At the HSE06 ΔSCF on r2SCAN geometries level, a Ga atom (neighbours O at 1.85, 1.89, 1.92 and 2.04 Å; H at 1.68 Å; nearest metal In at 2.98 Å; 1.68 Å from the defect) at an O vacancy holding one H (charge +1; as H on metal; the missing O was bonded to 3 In and 1 Ga; nearest metals Ga at 1.9 Å, In at 2.3 Å, In at 2.4 Å, In at 2.5 Å and In at 3.0 Å) in amorphous InGaZnO4 of low density (5.53 g/cm³) (remark: not checked against measurements; a learned potential made the glass; without the cell's charged background, about 0.2 eV higher per unit of positive charge) shows a Ga 2p core-level binding energy shift relative to the Ga average in the defect-free film of -0.21 eV.